Within GW (G0W0@r2SCAN), Al4C2SSe (I-4, #82) (applied [100]–[001] shear of +1.8%) is found to have a calculated lowest direct bandgap of 2.438 eV.